Simulation summary

r2SCAN meta-GGA predicts that hexagonal MoSbI (#187) has a density of states within about 0.2 eV of the Fermi level of 1.048 states/eV per atom.

DFT (PBE) predicts that trigonal HfZr2N3 (#164) has a density of states within about 0.2 eV of the Fermi level of 0.313 states/eV per atom.

revTPSS gives InNaO (P4/mmm) (+1.5% biaxial strain in the (001) plane) a density of states within about 0.2 eV of the Fermi level of 0.222 states/eV per atom and a mean Fermi velocity of 5.291 10⁵ m/s.

DFT (PBEsol) predicts that tetragonal TiCoPtAl (#99) has a density of states within about 0.2 eV of the Fermi level of 0.841 states/eV per atom, a mean Fermi velocity of 2.912 10⁵ m/s, a shear modulus (Hill average) of 34.06 GPa, a Young's modulus (Hill average) of 96.60 GPa, an elastic constant C11 of 211.7 GPa and an elastic constant C12 of 206.8 GPa.

DFT (PBEsol) gives B2 iron rhodium (#221) (-1.5% biaxial strain in the (001) plane) a density of states within about 0.2 eV of the Fermi level of 1.044 states/eV per atom, a mean Fermi velocity of 3.024 10⁵ m/s, a spin polarisation near the Fermi level of -70.43 %, a largest spin moment on one atom of 3.119 μB, an energy relative to the unstrained cell of 4.353 meV/atom and a mean in-plane stress, positive in tension of -3.291 GPa. Measurements on unstrained FeRh (CsCl type, Pm-3m) find an ordered moment of 3.17 μB (for Fe, ferromagnetic state above 320 K, near-equiatomic).

MS2 predicts that trigonal TiSe2 (titanium(IV) selenide) (#164) (on the lattice of TiS2) has a density of states within about 0.2 eV of the Fermi level of 0.277 states/eV per atom and a mean Fermi velocity of 5.042 10⁵ m/s.

DFT (PBE) predicts that tetragonal HfWS5 (#107) has a density of states within about 0.2 eV of the Fermi level of 0.483 states/eV per atom.

PBE+D3(BJ) predicts that InTe (C2/m) (at 1.5 GPa) has a density of states within about 0.2 eV of the Fermi level of 0.304 states/eV per atom, a mean Fermi velocity of 6.112 10⁵ m/s and an enthalpy relative to the R3m structure of -48.09 meV/atom.

DFT (PBEsol) gives tetragonal SnWS5 (#107) a density of states within about 0.2 eV of the Fermi level of 0.389 states/eV per atom.

WC gives tetragonal CoAg (#129) a density of states within about 0.2 eV of the Fermi level of 0.778 states/eV per atom, a mean Fermi velocity of 3.636 10⁵ m/s, a spin polarisation near the Fermi level of -55.63 % and a largest spin moment on one atom of 1.777 μB.

PW91 predicts that MoSiC2 (P63mc) (at 5 GPa) has a density of states within about 0.2 eV of the Fermi level of 0.431 states/eV per atom.

r2SCAN meta-GGA predicts that cubic Zr3Cu (#221) (-1% uniaxial strain along [111]) has a density of states within about 0.2 eV of the Fermi level of 1.216 states/eV per atom, a mean Fermi velocity of 2.826 10⁵ m/s, an energy relative to the unstrained cell of 0.395 meV/atom and a uniaxial stress, positive in tension of -0.657 GPa.

PBE+D3(BJ) predicts that hexagonal Au4In (#187) has a density of states within about 0.2 eV of the Fermi level of 0.285 states/eV per atom.

DFT (PBEsol) gives orthorhombic TiCoNi2Al2 (#38) (at 4 GPa) a density of states within about 0.2 eV of the Fermi level of 0.626 states/eV per atom.

DFT (PBE) gives tetragonal Si5C3Ge2 (#119) (remark: doubtful: the k-mesh, or the interpolation on it, may be too coarse) a density of states within about 0.2 eV of the Fermi level of 0.161 states/eV per atom.

r2SCAN meta-GGA predicts that tetragonal CSi3 (#115) has a density of states within about 0.2 eV of the Fermi level of 0.104 states/eV per atom.

TPSS gives trigonal CuIn (#164) a density of states within about 0.2 eV of the Fermi level of 0.354 states/eV per atom.

DFT (PBEsol) gives BaHfAl4 (F-43m) (+1% biaxial strain in the (111) plane) a density of states within about 0.2 eV of the Fermi level of 0.732 states/eV per atom.

DFT (PBE) gives orthorhombic NbW (#65) (at 6 GPa) a density of states within about 0.2 eV of the Fermi level of 0.637 states/eV per atom.

RPBE predicts that C15 CaPt2 has a density of states within about 0.2 eV of the Fermi level of 0.701 states/eV per atom.

r2SCAN meta-GGA predicts that tetragonal RhCuAl2 (#99) (+1% biaxial strain in the (001) plane) has a density of states within about 0.2 eV of the Fermi level of 0.429 states/eV per atom and a mean Fermi velocity of 4.956 10⁵ m/s.

DFT (PBE) predicts that orthorhombic NiGe (Pnma) (+1.5% biaxial strain in the (001) plane, other dimensions held) has a density of states within about 0.2 eV of the Fermi level of 0.308 states/eV per atom, an energy relative to the unstrained cell of 5.742 meV/atom and a mean in-plane stress, positive in tension of 4.584 GPa.

r2SCAN meta-GGA predicts that cubic WRu2 (#227) (on the lattice of TaRu2) has a density of states within about 0.2 eV of the Fermi level of 1.316 states/eV per atom.

revPBE gives Ag3Cu3Sn2 (Pm) (+3% biaxial strain in the (001) plane, other dimensions held) a density of states within about 0.2 eV of the Fermi level of 0.309 states/eV per atom and a mean in-plane stress, positive in tension of 4.599 GPa.

r²SCAN+rVV10 gives tetragonal WSe3 (tungsten triselenide) (#129) (remark: doubtful) a density of states within about 0.2 eV of the Fermi level of 0.297 states/eV per atom.

r2SCAN meta-GGA gives monoclinic CaIn2C2 (#10) (on the lattice of CaGa2C2) a density of states within about 0.2 eV of the Fermi level of 0.309 states/eV per atom.

DFT (PBE) gives tetragonal Sr2TiRuO6 (#87) a density of states within about 0.2 eV of the Fermi level of 0.584 states/eV per atom.

DFT-LDA gives CoAgCu2 (Pmm2) (-1.6% uniaxial strain along [001]) a density of states within about 0.2 eV of the Fermi level of 0.915 states/eV per atom, a mean Fermi velocity of 2.850 10⁵ m/s, a spin polarisation near the Fermi level of -60.67 % and a largest spin moment on one atom of 1.413 μB.

DFT (PBEsol) predicts that tetragonal BaCrSb2 (#139) (-1.6% uniaxial strain along [001]) has a density of states within about 0.2 eV of the Fermi level of 0.774 states/eV per atom, a largest spin moment on one atom of 3.096 μB, an energy relative to the unstrained cell of 0.864 meV/atom and a uniaxial stress, positive in tension of -0.537 GPa.

r2SCAN meta-GGA predicts that tetragonal NbAg (#123) has a density of states within about 0.2 eV of the Fermi level of 0.963 states/eV per atom and a mean Fermi velocity of 5.156 10⁵ m/s.

WC predicts that cubic PtSi (platinum monosilicide) (#221) (on the lattice of CoSi) has a density of states within about 0.2 eV of the Fermi level of 0.221 states/eV per atom and a mean Fermi velocity of 11.69 10⁵ m/s.

r2SCAN meta-GGA gives CaGe2 (P6/mmm) (on the lattice of EuGe2) a density of states within about 0.2 eV of the Fermi level of 0.394 states/eV per atom and a mean Fermi velocity of 8.116 10⁵ m/s.